Simulation summary

compound  case  theory  remark  free-surface segregation energy from its most stable form, off the lattice sites beside an empty Co site, in bulk CoSi2 (negative if bound) (solute left where the cleavage finds it) [eV]
Ta substitution for Co at the Σ11 (113)[1$\bar{1}$0] symmetric tilt GB in fluorite CoSi$_{2}$  one segregated atom for every 0.94 nm² of boundary  DFT (r2SCAN)  not checked against measurements; the host has moments that may be an artifact; the fracture surfaces are metastable  -1.06